compound & symmetry & method & formation energy [eV/atom] \\
\hline
Zr3Au4Sn4 & I-42m & r2SCAN meta-GGA & -0.52 \\
Ca-Mg-Ga compound Ca5MgGa2 & I4/mcm & r2SCAN meta-GGA & -0.30 \\